DFT results

P substituted for Si at the (101) twin boundary in TiSi$_2$ (C54 structure), 1.24 nm⁻² solute, setting a < b < c
functional: RPBE
remark: not checked against measurements; the solute's site lies off the boundary plane
minimum E$_{seg}$ with respect to an equivalent bulk TiSi$_2$ site (negative if bound): 0.08 eV